Simulation summary

When Rh (r2SCAN-relaxed structure) is calculated with LAK, the Fermi velocity averaged over the Fermi surface is 6.99 ×10⁵ m/s.

We ran r2SCAN+rVV10 on the reaction OH* + pyrrole → NC4H4* + H2O on amorphous Al₂O₃ with 7.2×10¹⁴ OH/cm² (1.11 nm² of surface per supercell) (remark: this method missed its lab check on barriers; one patch of a glass that a learned potential made; other bonds change too; the slab has a lower form) and found that its saddle-point energy relative to the isolated reactants is 0.01 eV.

We ran harmonic transition-state theory on r2SCAN+rVV10//rev-vdW-DF2 on CH₃C(C)O* → CH₂C(C)O* + H* on Mo(321) (remark: the same calculation in rev-vdW-DF2 missed its lab check on barriers) and found that its 200 °C forward rate constant, log10(k/s⁻¹) is 7.5, its 300 °C forward rate constant, log10(k/s⁻¹) is 8.4, its 400 °C forward rate constant, log10(k/s⁻¹) is 9.1 and its log10(k_rev/s⁻¹) at 300 °C, per site at unit coverages is 5.9.

We ran scalar-relativistic CCSD(T) on the isolated neutral O–Mo diatomic system (state: lowest found, energy reference: free atoms) (remark: not checked against measurements) and found that its interaction potential at an internuclear distance of 0.3 Å is 2660.7 eV, its interaction potential at an internuclear distance of 0.35 Å is 1805.3 eV, its interaction potential at an internuclear distance of 0.4 Å is 1270.7 eV, its interaction potential at an internuclear distance of 0.45 Å is 923.5 eV, its interaction potential at an internuclear distance of 0.5 Å is 686.5 eV and its interaction potential at an internuclear distance of 0.6 Å is 386.4 eV.

We ran scalar-relativistic r2SCAN on the isolated neutral Sc–Zr diatomic system (lowest-energy electronic solution found) and found that its energy of the second-lowest electron configuration found relative to the lowest at r = 1 Å is 0.29 eV, its energy of the second-lowest electron configuration found relative to the lowest at r = 1.1 Å is 0.60 eV, its energy of the second-lowest electron configuration found relative to the lowest at r = 1.2 Å is 0.07 eV, its energy of the second-lowest electron configuration found relative to the lowest at r = 1.3 Å is 0.29 eV, its energy of the second-lowest electron configuration found relative to the lowest at r = 1.4 Å is 0.18 eV and its energy of the second-lowest electron configuration found relative to the lowest at r = 1.5 Å is 0.07 eV.

We ran harmonic transition-state theory on optB88-vdW//rev-vdW-DF2 on CHNH₂* → NH₂* + CH* on Si-terminated NiSi₂(111) (remark: the same calculation in rev-vdW-DF2 missed its lab check on barriers) and found that its 200 °C forward rate constant, log10(k/s⁻¹) is 1.6, its 300 °C forward rate constant, log10(k/s⁻¹) is 3.5, its 400 °C forward rate constant, log10(k/s⁻¹) is 4.8 and its log10(k_rev/s⁻¹) at 300 °C, per site at unit coverages is -1.5.

We ran HSE06 on an O vacancy near the interface of amorphous SiO2 on amorphous InGaZnO4 (4.3 Å into the amorphous InGaZnO4 from interface 2, at a site bonded to 4 Zn, Fermi level at the VBM of amorphous InGaZnO4, against O2 molecules) (remark: one site in one model; includes a wider rearrangement of the stack; not checked against measurements) and found that its E_f (q = 0) is 3.70 eV.

We ran optB88-vdW//r2SCAN+rVV10 on the reaction RuO3(OH)* + H2 → RuHO3* + H2O on TiN(111), with a full layer of O in the places of the next N, and H on one O in three, carrying the product of O-H* + RuO4 → O* and (RuO4·H)* (0.93 nm² of surface per supercell) (remark: not checked against measurements; a higher saddle may lie on the way; the reference surface relaxed to a lower form) and found that its saddle-point energy relative to the isolated reactants is 0.23 eV.

When the reaction CHC* + O* → C2* + OH* on Ir(211) is calculated with RPBE//rev-vdW-DF2, the ΔE‡ from the separately adsorbed reactants is 2.44 eV.

When a surface W atom (bonded to 10 W, and to C and Mo of the adsorbate; level with the adsorbate-free surface's top heavy atom; one of 3 alike) beside reacted Mo(CO)6 (split into C5MoO5 (on W) and CO (on W)) on W(110) (clean surface) (adsorbate coverage of 0.88 per nm²) is calculated with RPBE ΔSCF on r2SCAN+rVV10 geometries (remark: its lab check passed, but had no case like this; other products may be lower), the binding energy of the W 4f7/2 photoemission line (zero at the Fermi level, calibrated using one measured line) is 31.15 eV and the ΔBE(W 4f7/2) vs. the substrate peak is -0.24 eV.

We ran r2SCAN + dilute-defect thermodynamics on a Si vacancy in calcium silicide (CaSi₂) (R3̄m, rhombohedral) (6c Si position, closest atom Si at 2.43 Å) (remark: not checked against measurements) and found that its effective defect formation energy in the stoichiometric compound at low temperature is 2.76 eV.

We ran rev-vdW-DF2 on the sublimation 1/2 Sb2Cl10(s) → Cl5Sb(g) (SMILES [Cl][Sb-]1([Cl])([Cl])([Cl])[Cl+][Sb-]([Cl])([Cl])([Cl])([Cl])[Cl+]1) (molecular solid, space group: P21/c, formula units per primitive cell: 4) (remark: this method missed its lab check on differences between like compounds; this functional's sublimation energies depend on the pseudopotentials) and found that its static energy of sublimation ΔE_sub, phonons and molecular vibrations excluded is 79.7 kJ mol⁻¹ and its solid-to-gas enthalpy change at 298 K is 74.8 kJ mol⁻¹.

When an antiparallel bilayer of GaSe-type AlS on H-MoTe2 sliding from AbA BaaB to AbA CbbC stacking (sites lettered from the bottom, anions in capitals, strained to a common lattice) is calculated with r2SCAN+rVV10 (remark: not checked against measurements), the unit-cell parameter is 3.547 angstrom, the biaxial strain of the H-MoTe2 layer is 0.3 %, the biaxial strain of the GaSe-type AlS layer is -0.28 %, the change in the potential step ΔV = V(vacuum above) − V(vacuum below) is 40.3 mV, the switchable 2D polarization (half the absolute change in out-of-plane dipole moment per unit area) is 0.179 pC/m and the interlayer binding energy (in AbA BaaB stacking) is 17.29 meV/Å².

When polar orthorhombic Hf₀.₅Zr₀.₅O₂ (space group 29) with cation-site Gd at 12.5% and compensating O vacancies on 3.12% of the O sublattice ((001) film, 0% biaxial strain, Hf₁₄Zr₁₄Gd₄O₆₂ SQS cell, single domain, axis 1 = long axis, axis 3 ∥ P (fluorite reference)) is calculated with r2SCAN+rVV10 (remark: not checked against measurements), the piezoelectric tensor element e33 is -0.87 C/m², the piezoelectric tensor element e31 is -0.22 C/m², the piezoelectric tensor element e32 is -1.16 C/m², the piezoelectric tensor element e15 is 0.20 C/m² and the piezoelectric tensor element e24 is 0.69 C/m².

When the Si self-interstitial in nickel silicide (Ni₂Si) (Pnma, orthorhombic) is calculated with r2SCAN + defect scattering theory (remark: not checked against measurements; may not be converged with the cell's size; a host atom left its site as it relaxed; may depend on the cell's size), the average residual resistivity per at.% over crystal directions, dilute limit is 30.1 μΩ cm per at.%, the dρ_0,a/dc (c → 0) is 30.0 μΩ cm per at.%, the Δρ_0,b/c in the dilute limit is 26.1 μΩ cm per at.% and the dilute-limit defect resistivity per at.% for current along c is 34.1 μΩ cm per at.%.

When a N vacancy neighboring an O-on-N antisite in Si₂N₂O (Cmc2₁, orthorhombic) (ground-state configuration in each charge state) is calculated with r²SCAN (remark: not checked against measurements), the Ω_rel for q = -1 with E_F at the valence-band maximum is 4.7 Å^3 and the ΔV_rel (q = -1, E_F = E_C) is -6.0 Å^3.